Computed values

Formula  Space group  Case  Functional  Remark  Result
NiFe2  I4/mmm  pressure: 3 GPa  GGA-PBE  -  density of states within about 0.2 eV of the Fermi level 0.800 states/eV per atom; mean Fermi velocity 3.630 10⁵ m/s; spin polarisation near the Fermi level -32.06 %; largest spin moment on one atom 2.504 μB
Hg3CdBr8  P-42m  -  r2SCAN+D3(BJ)  doubtful: it includes the strain energy of another functional's geometry  energy of formation -0.8 eV/atom